{"compound": "amorphous InGaZnO4", "system": "reaction Ga-O + HCl → Ga-Cl + H-O of one molecule with one Ga-O bond, at one 1.87 Å bond picked for a low transition state, with the attacked Ga bonded to 5 O, and the leaving O to 2 Ga and 1 Zn at angles of 115° and 123° to the bond, before the molecule comes", "method": "r²SCAN+rVV10", "remark": "a learned potential made the glass", "Bader charge on the attacked Ga atom [e]": 1.94, "partial charge (Bader) on the leaving O [e]": -1.29}